{"compound": "cubic BAs(110) surface", "space_group": "F-43m", "system": "15.2 Å slab", "method": "HSE03", "valence band maximum below the vacuum level [eV]": 5.4}
{"compound": "Ga1 In4 Sb5(11-20) surface", "space_group": "R3m", "system": "4.6 Å slab", "method": "DFT-r2SCAN", "valence band maximum below the vacuum level [eV]": 5.0}
{"compound": "monoclinic NaOH", "space_group": "P21/m", "system": "(010) surface, 5.1 Å film", "method": "DFT-PBEsol", "valence band maximum below the vacuum level [eV]": 4.2}
{"compound": "Al1 As3 In4 P2(100) surface", "space_group": "C2", "system": "18.7 Å slab", "method": "DFT-PBEsol", "valence band maximum below the vacuum level [eV]": 4.5}
{"compound": "Hf1 Se6 Ti1 Zr1", "system": "free-standing 2D crystal", "method": "DFT-PBEsol", "valence band maximum below the vacuum level [eV]": 5.4}
{"compound": "Ba2 Sb1(100) surface", "space_group": "I4/mmm", "system": "5.3 Å slab", "method": "DFT (LDA)", "valence band maximum below the vacuum level [eV]": 0.2}
{"compound": "ZrO2", "space_group": "Pca21", "system": "(100) surface, 7.9 Å film", "method": "DFT-PBE", "valence band maximum below the vacuum level [eV]": 7.3}
{"compound": "Bi2InSbTe3Se3", "space_group": "Cm", "system": "sheet, 1 layer", "method": "PBE+D3(BJ)", "remark": "doubtful", "valence band maximum below the vacuum level [eV]": 5.4}